Calculated properties

DD-r2SCAN gives a pair made of S incorporated on the O sublattice and Sr incorporated on the Hf sublattice (S(O)–Sr(Hf)) in monoclinic hafnium oxide in No. 14 (energetically preferred configuration in each charge state) (remark: not checked against measurements) a relaxation volume ΔV_rel of the -2 charge state, Fermi energy at the valence band edge of 17.0 Å^3, an Ω_rel for q = -2 with E_F at the conduction-band minimum of 14.5 Å^3, a sensitivity of the defect formation energy to biaxial tensile strain in the (001) plane, charge state -2, electron chemical potential at the VBM of -585 meV/% and a dE_f/dε (uniaxial stress ∥ [100], tensile ε > 0, q = -2, E_F = E_VBM) of -165 meV/%.

DFT-r2SCAN predicts that a pair made of C incorporated on the Al sublattice and La incorporated on the Al sublattice (C(Al)–La(Al)) in sapphire (alumina) (energetically preferred configuration in each charge state) (remark: not checked against measurements) has a relaxation volume ΔV_rel of the +1 charge state, Fermi energy at the valence band edge of 20.2 Å^3, an Ω_rel for q = +1 with E_F at the conduction-band minimum of 28.2 Å^3, a sensitivity of the defect formation energy to biaxial tensile strain in the (001) plane, charge state +1, electron chemical potential at the VBM of -412 meV/%, a rate of change of the formation energy with uniaxial-stress tensile strain along [100], q = +1, Fermi energy at the valence band edge, lowest value over orientations of -181 meV/% and a formation energy change per unit tensile strain under [100] uniaxial stress, highest value over orientations, q = +1, E_F at the valence band maximum of -115 meV/%.

DFT-r2SCAN gives S on Si's site next to a vacancy of Si in 4H-SiC in P63mc (in the lowest form on its migration path) (remark: a rival form or path lies close; not checked against measurements) a relaxation volume ΔV_rel of the +1 charge state, Fermi energy at the valence band edge of -8.7 Å^3 and an Ω_rel for q = +1 with E_F at the conduction-band minimum of -8.4 Å^3.

DFT-HSE06 predicts that a pair made of P incorporated on the Si sublattice and Sn incorporated on the Si sublattice (P(Si)–Sn(Si)) in α-quartz silica (energetically preferred configuration in each charge state) (remark: not checked against measurements) has an Ω_rel at q = 0 of 16.2 Å^3.